DFT results

formula & space group & case & functional & result & lab value \\
\hline
CuS (copper(II) sulfide) & F-43m, No. 216 & - & r²SCAN+rVV10 & mass density 4.66 g/cm³; signed distance to the hull of all other phases (positive above) 16 meV atom⁻¹; atomisation energy per atom 3.88 eV/atom; density of states at the Fermi level 0.81 per eV per atom & CuS (P63/mmc): cohesive energy 670.2 kJ/mol, or 3.473 eV per atom (standard enthalpy of atomisation at 298 K); CuS (hexagonal, P63/mmc): density 4.68 g/cm³ (293 K) \\
CsAu2F7 & Aea2, No. 41 & - & r2SCAN meta-GGA & mass density 5.75 g/cm³; signed distance to the hull of all other phases (positive above) 34 meV atom⁻¹; atomisation energy per atom 2.98 eV/atom & - \\
V2S5 (vanadium pentasulfide) & C2/m, No. 12 & - & r2SCAN meta-GGA & mass density 3.16 g/cm³; signed distance to the hull of all other phases (positive above) 236 meV atom⁻¹; atomisation energy per atom 4.12 eV/atom; density of states at the Fermi level 0.33 per eV per atom & V2S5 (phase not stated): density 3 g/cm³ (specific gravity) \\
Cu2SnS3 & Cc & - & r²SCAN+rVV10 & mass density 4.80 g/cm³; signed distance to the hull of all other phases (positive above) 21 meV atom⁻¹; atomisation energy per atom 3.92 eV/atom & density 4.708 g/cm³ (monoclinic, single crystal, X-ray density) \\
SrCuGe & P6_3/mmc, No. 194 & - & r²SCAN+rVV10 & mass density 5.38 g/cm³; signed distance to the hull of all other phases (positive above) 31 meV atom⁻¹; atomisation energy per atom 3.84 eV/atom; density of states at the Fermi level 0.75 per eV per atom & - \\
Ba2CdBi & Fm-3m, No. 225 & - & r2SCAN meta-GGA & mass density 6.37 g/cm³; signed distance to the hull of all other phases (positive above) 134 meV atom⁻¹; atomisation energy per atom 2.60 eV/atom; density of states at the Fermi level 0.96 per eV per atom & - \\
NbMoO5(OH) & Pc & - & r2SCAN meta-GGA & mass density 4.31 g/cm³; atomisation energy per atom 5.71 eV/atom & - \\
BaBiN & Pmmn, No. 59 & - & r²SCAN+rVV10 & mass density 7.73 g/cm³; signed distance to the hull of all other phases (positive above) 337 meV atom⁻¹; atomisation energy per atom 3.64 eV/atom; density of states at the Fermi level 0.19 per eV per atom & - \\
spinel mercury chromite & - & - & r²SCAN+U & mass density 7.44 g/cm³; signed distance to the hull of all other phases (positive above) 9 meV atom⁻¹ & density 7540 kg/m³, or 7.54 g/cm³ (cubic F) \\
Chevrel phase LuMo6S8 & - & - & r2SCAN meta-GGA & mass density 6.20 g/cm³; signed distance to the hull of all other phases (positive above) -7 meV atom⁻¹; atomisation energy per atom 5.15 eV/atom; density of states at the Fermi level 0.36 per eV per atom & - \\
NaLaSe2 & R-3m, No. 166 & - & r²SCAN+rVV10 & mass density 4.74 g/cm³; signed distance to the hull of all other phases (positive above) -44 meV atom⁻¹; atomisation energy per atom 4.70 eV/atom & - \\
ZrGeSb & P4/nmm, No. 129 & - & r²SCAN+rVV10 & mass density 7.54 g/cm³; atomisation energy per atom 4.96 eV/atom; density of states at the Fermi level 0.31 per eV per atom & - \\
CsW2S4 & P-1 & no spin & r²SCAN+rVV10 & mass density 6.52 g/cm³; atomisation energy per atom 5.27 eV/atom & - \\
MgPt2Al2 & P-3m1, No. 164 & - & DFT (PBEsol) & mass density 9.40 g/cm³; density of states at the Fermi level 0.35 per eV per atom & - \\
LiBe2F5 & P2_1, No. 4 & - & r²SCAN+rVV10 & mass density 2.35 g/cm³; atomisation energy per atom 5.12 eV/atom & - \\
Sr2GaTaO6 (strontium gallium tantalate) & I4/m, No. 87 & - & DFT (PBEsol) & mass density 7.12 g/cm³ & - \\
TlPbSe2 & Cmmm & - & r2SCAN meta-GGA & mass density 8.21 g/cm³; signed distance to the hull of all other phases (positive above) 30 meV atom⁻¹; atomisation energy per atom 2.99 eV/atom; density of states at the Fermi level 0.12 per eV per atom & - \\
NaHg & Cmcm, No. 63 & - & r2SCAN meta-GGA & mass density 7.41 g/cm³; signed distance to the hull of all other phases (positive above) -20 meV atom⁻¹; atomisation energy per atom 1.04 eV/atom; density of states at the Fermi level 0.36 per eV per atom & - \\
Na3YCl6 & R-3 & - & r²SCAN+rVV10 & mass density 2.38 g/cm³; signed distance to the hull of all other phases (positive above) 15 meV atom⁻¹; atomisation energy per atom 3.92 eV/atom & - \\
Ca3N2 (calcium nitride) & Pbcn, No. 60 & - & r2SCAN meta-GGA & mass density 2.83 g/cm³; signed distance to the hull of all other phases (positive above) 32 meV atom⁻¹; atomisation energy per atom 4.09 eV/atom & Ca3N2 (cubic, Ia-3): density 2.63 g/cm³ (X-ray) \\
Rb2NaYCl6 & Fm-3m & - & r²SCAN+rVV10 & mass density 2.81 g/cm³; signed distance to the hull of all other phases (positive above) 15 meV atom⁻¹; atomisation energy per atom 3.98 eV/atom & - \\
La2Ir2GeAs & Imm2, No. 44 & - & r2SCAN meta-GGA & mass density 10.01 g/cm³; atomisation energy per atom 5.86 eV/atom; density of states at the Fermi level 0.684 per eV per atom & - \\
Cs2CoO3 & Cmcm & - & r²SCAN+U & mass density 4.61 g/cm³; signed distance to the hull of all other phases (positive above) 19 meV atom⁻¹ & - \\
K4Ba5W7O28 & P-4 & - & r2SCAN meta-GGA & mass density 5.49 g/cm³; signed distance to the hull of all other phases (positive above) 30 meV atom⁻¹; atomisation energy per atom 6.07 eV/atom & - \\
SrNiSi3 & I4mm & - & r2SCAN meta-GGA & mass density 4.50 g/cm³; signed distance to the hull of all other phases (positive above) 15 meV atom⁻¹; atomisation energy per atom 4.54 eV/atom; density of states at the Fermi level 0.31 per eV per atom & - \\
K2TiH6 & P-62m, No. 189 & - & r2SCAN meta-GGA & mass density 2.14 g/cm³; signed distance to the hull of all other phases (positive above) -3 meV atom⁻¹; atomisation energy per atom 2.58 eV/atom & - \\
rutile palladium dioxide & - & - & r2SCAN meta-GGA & mass density 7.16 g/cm³; signed distance to the hull of all other phases (positive above) 46 meV atom⁻¹; density of states at the Fermi level 0.67 per eV per atom & density 7.44 g/cm³ (rutile, powder, pycnometric) \\
SrMg2 Laves phase & - & - & r2SCAN meta-GGA & mass density 2.40 g/cm³; signed distance to the hull of all other phases (positive above) -40 meV atom⁻¹; atomisation energy per atom 1.85 eV/atom; density of states at the Fermi level 0.67 per eV per atom & - \\
Li5MgAlSi & R3m, No. 160 & - & r2SCAN meta-GGA & mass density 1.44 g/cm³; atomisation energy per atom 2.40 eV/atom; density of states at the Fermi level 0.272 per eV per atom & - \\
Re3N & P-6m2, No. 187 & - & r2SCAN meta-GGA & mass density 19.46 g/cm³; signed distance to the hull of all other phases (positive above) -64 meV atom⁻¹; atomisation energy per atom 6.96 eV/atom; density of states at the Fermi level 0.42 per eV per atom & - \\
VCoB3 & Cmcm, No. 63 & - & r2SCAN meta-GGA & mass density 6.14 g/cm³; signed distance to the hull of all other phases (positive above) -4 meV atom⁻¹; atomisation energy per atom 6.17 eV/atom; density of states at the Fermi level 0.34 per eV per atom & - \\
CoSb2O6 (cobalt antimonate) & P-31m, No. 162 & - & r²SCAN+U & mass density 6.32 g/cm³; signed distance to the hull of all other phases (positive above) 82 meV atom⁻¹ & - \\